Simulation summary

Si(111) with one F bonded to every outermost Si atom, etch step (*Si)3Si• + CH3Cl(g) → (*Si)3SiCl + CH3(g) (the dangling bond taking Cl from CH3Cl), periodic surface cell, 1.15 nm² in area
functional: HSE06-D3(BJ)//r²SCAN+rVV10
remark: not checked against measurements
pre-reaction adsorption energy, negative for a bound state: -0.35 eV
ΔE_rxn (separated reactants → separated products): -0.40 eV
reaction energy before product desorption, relative to the separated reactants: -0.51 eV
product desorption energy: 0.11 eV